First-principles data

When GaSn₂Si₂ (I4̄) is calculated with r²SCAN+rVV10, the spin polarization of the current (negative for minority spin) is 0.00 %, the rms Fermi velocity is 6.41 10⁵ m/s, the lowest plasma frequency ω_p along any direction is 4.00 eV, the ρ × λ is 20.9 10⁻¹⁶ Ω m², the best-axis resistivity scaling figure of merit ρ_0 × λ is 18.7 10⁻¹⁶ Ω m² and the product of bulk resistivity and mean free path along the least favourable axis is 22.2 10⁻¹⁶ Ω m².
We ran strained cells' levels (r²SCAN, without spin-orbit coupling) on CsInSb₄ (Pnma) (temperature: 600, bands: hse06, carriers: electrons, doping: 19) and found that its deformation potential Ξ of the conduction band is 3.6 eV.
We ran perturbation theory (r²SCAN) on ReTeS (F4̄3m) (temperature: 600, bands: hse06, carriers: holes, doping: 19) and found that its high-frequency dielectric constant used as input to AMSET is 15.4.
We ran r2SCAN meta-GGA on Cu₂BeSiS₄ (I4̄) and found that its computed minimum direct band gap is 2.16 eV.
We ran r2SCAN meta-GGA on Cd2B9N9 (P-1) and found that its minimum principal-axis plasma energy ħω_p,min is 0.00 eV, its intermediate-to-maximum principal plasma frequency ratio is 0.93, its total solar absorptance of a smooth, flat surface is 61 %, its daylight transmittance at a film thickness of 10 nm is 76 %, its plasmonic quality factor −ε_1/ε_2 at 633 nm is 0.00 and its 633 nm reflectivity is 26 %.
We ran r2SCAN meta-GGA on aluminium oxide (C2/m) and found that its enthalpy of formation is -3.25 eV/atom. Measurements on Al2O3 (α, R-3c) find a formation enthalpy of -400.4 kcal/mol (298.16 K).
When NiSc₄N₃ (P4mm) is calculated with r2SCAN meta-GGA, the theoretical density is 4.65 g/cc, the E_coh is 6.08 eV/atom and the electronic density of states at the Fermi level N(E_F) is 0.192 per eV per atom.
When CaHg(O₂)₂ (P2₁/c) is calculated with r²SCAN with independent particles and G0W0's gap, where absorption reaches 1 per μm (remark: by direct transitions alone, 0.15 eV above the indirect gap), the E(α = 1 μm⁻¹) is 2.69 eV.
When MgHf3N4 (Pm-3m) is calculated with phonons alone in r²SCAN, at 300 K, the r2SCAN electron mean free path at room temperature is 8.1 nm.
When Sn₂Ge (Pnna) (temperature: 300) is calculated with Boltzmann equation in PET-MAD, on a structure that the potential relaxed and DFT didn't, the average lattice thermal conductivity at room temperature from the Boltzmann transport equation with a machine-learned potential is 10.40 W/(m K), the lattice thermal conductivity along the most conductive direction at room temperature from the Boltzmann transport equation with a machine-learned potential is 11.66 W/(m K), the smallest eigenvalue of κ_lat (ML potential, phonon BTE, T = 300 K) is 8.45 W/(m K), the κ_L anisotropy (max/min) at room temperature from the phonon BTE with an ML potential is 1.38, the average lattice thermal conductivity without isotope scattering at room temperature from the Boltzmann transport equation with a machine-learned interatomic potential is 10.69 W/(m K) and the mean relative phonon linewidth at room temperature (BTE, machine-learning potential) is 0.90 %.
When the (001) CaY₄BiSe₄ surface (I4/m) is calculated with r²SCAN+rVV10, the work function φ is 2.72 eV.
We ran HSE06+D3 on CuSbTeSe (Pnma) and found that its computed band gap is 0.94 eV.
We ran r2SCAN meta-GGA on Na₄Al₃Ge₃O₁₂Br sodalite and found that its modulus of rigidity is 25 GPa and its elastic modulus (E) is 65 GPa.
We ran r2SCAN meta-GGA on the (0001) PbY₄Si₃O₁₃ surface (P6₃) and found that its surface formation energy is 1.08 J m-2.
We ran a learned potential, on a structure that the potential relaxed and DFT didn't on FeBeB (Cmcm) and found that its equilibrium volume V_0 from ML force field relaxation only (no DFT relaxation) is 7.85 Å³ per atom, its MLIP formation energy (MLIP-relaxed structure, no DFT relaxation) is -0.235 eV/atom and its MLP-predicted formation energy with respect to competing phases for a structure relaxed by the MLP only, without DFT is 37 meV atom⁻¹.
When the (110) chalcopyrite ZGP surface (I4̄2d) is calculated with r2SCAN meta-GGA, the ionization energy is 5.55 eV.
When Y₃ThN₄ (Pm3̄m) (spin-orbit: if heavy) is calculated with Ziman's formula (on r²SCAN's electron-phonon coupling, with PBEsol's spin-orbit correction), the relative increase in electron-phonon resistivity with temperature at room temperature in r²SCAN (spin-orbit correction included, if any) is 0.464 % per K.
We ran r2SCAN meta-GGA on the (001) NaLiMg₂Al(PO₄)₃ surface (Iba2) (remark: may be polar) and found that its surface formation energy is 1.57 J m-2.
When LiCu₂Si₃P₃S₃ (P3₁) is calculated with r²SCAN+rVV10, the modulus of rigidity is 45 GPa and the elastic modulus (E) is 114 GPa.
We ran r2SCAN meta-GGA on LiMnAu₆ (Fm3̄m) and found that its enthalpy of formation is -0.28 eV/atom.
When CrB-type YSi (Cmcm) is calculated with r2SCAN meta-GGA, the theoretical density is 4.47 g/cc, the signed distance to the hull of all other phases (positive above) is -77 meV atom⁻¹, the E_coh is 5.29 eV/atom and the electronic density of states at the Fermi level N(E_F) is 0.48 per eV per atom. As measured, it has a density of 4.54 g/cm³ (BCr type).
When Hg2ZnIn6P7S2 (Imm2) is calculated with r²SCAN+rVV10, the enthalpy of formation is -0.30 eV/atom.
When Pd₅CuHg₃ (Cmmm) is calculated with r2SCAN meta-GGA, the atomic volume is 16.3 Å³ per atom.
When BiAlSe2 (I4/mcm) is calculated with r2SCAN meta-GGA, the atomic volume is 27.4 Å³ per atom.
When the (101̄2) Sc₄ZrP₅ surface (P6₃/mmc) is calculated with r2SCAN meta-GGA, the surface formation energy is 2.15 J m-2.
When TaOCl2 (C2/m) is calculated with r²SCAN+rVV10, the enthalpy of formation is -2.16 eV/atom. When TaOCl2 (phase not stated) is measured, the formation enthalpy is -188 kcal/mol, or -2.04 eV/atom.
When ScMo2C2H (Imm2) (spin-orbit: if heavy) is calculated with r²SCAN with the coupling to phonons, the linear specific heat coefficient γ_el (r2SCAN, incl. any SOC correction) is 12.44 mJ/(mol K²).
When BaTiO(BO₃)F (P6₃) is calculated with r2SCAN meta-GGA, the modulus of rigidity is 35 GPa and the elastic modulus (E) is 90 GPa.
We ran r2SCAN meta-GGA on Rb₄SnO₄ (P4̄2₁c) and found that its net spin moment is 0.00 μ_B/atom.
We ran r2SCAN meta-GGA on Lu₅BiPtSn₅O₂₁ (P3̄m1) and found that its net spin moment is 0.00 μ_B/atom.
We ran r2SCAN meta-GGA on the (010) Ni₂Pt surface (Immm) and found that its work function φ is 4.30 eV.
When germanium ditelluride (I4₁/acd) is calculated with r2SCAN meta-GGA, the theoretical density is 4.92 g/cc, the signed distance to the hull of all other phases (positive above) is 17 meV atom⁻¹ and the E_coh is 2.83 eV/atom.